{"formula": "Au1 In1 Mg2 S4", "sg": "I4̄2m", "case": "+1% equibiaxial strain in (001)", "xc": "DFT (PBEsol)", "volume [Å³/atom]": 23.1}
{"formula": "WCrPt2", "sg": "Cmmm", "xc": "rSCAN", "remark": "not the ground state", "net magnetic moment [μB/atom]": 0.67}
{"formula": "Ga1 Nb6 Pb1", "sg": "Pm3̄", "xc": "r2SCAN meta-GGA", "computed band gap [eV]": 0.00}
{"formula": "Cd3 Se4 Zn1", "sg": "R3m", "xc": "DFT (PBEsol)", "elastic constant C13 [GPa]": 38.28, "elastic constant C33 [GPa]": 92.47, "elastic constant C44 [GPa]": 14.96, "Poisson's ratio (Hill average)": 0.355, "longitudinal speed of sound in a polycrystal [km/s]": 3.711, "transverse speed of sound in a polycrystal [km/s]": 1.757}
{"formula": "Ga2 La3 Li2", "sg": "C2/m", "xc": "r2SCAN meta-GGA", "formation energy [eV/atom]": -0.34}
{"formula": "Mo6 Ta1", "sg": "Fmmm", "xc": "WC", "remark": "doubtful: it includes the strain energy of another functional's geometry", "energy relative to the I4/mmm structure [meV/atom]": 31.42}
{"formula": "Cs2 H5 Na1 Nb1 O1", "sg": "I4mm", "xc": "r2SCAN meta-GGA", "formation energy [eV/atom]": -0.61}
{"formula": "Co1 In6", "sg": "P4/mmm", "xc": "PBEsol+DMFT", "computed band gap [eV]": 0.00}